Q: What does r²SCAN give for Y3Pd12Bi (P4/mmm)?
A: The free-carrier plasma frequency is 3.12 eV, the rms band velocity at the Fermi level is 4.74 ×10⁵ m/s, the resistivity–mean free path product (ρλ) is 26.5 ×10⁻¹⁶ Ω m², the minimum plasma energy ħω_p is 2.70 eV, the maximum Drude plasma frequency is 3.32 eV and the ρλ product along the best axis is 24.4 ×10⁻¹⁶ Ω m².

Q: What does r²SCAN give for Sc5Zr3 (Cmmm)?
A: The free-carrier plasma frequency is 2.39 eV, the rms band velocity at the Fermi level is 2.03 ×10⁵ m/s, the resistivity–mean free path product (ρλ) is 18.9 ×10⁻¹⁶ Ω m², the minimum plasma energy ħω_p is 1.97 eV, the maximum Drude plasma frequency is 2.71 eV and the ρλ product along the best axis is 14.8 ×10⁻¹⁶ Ω m².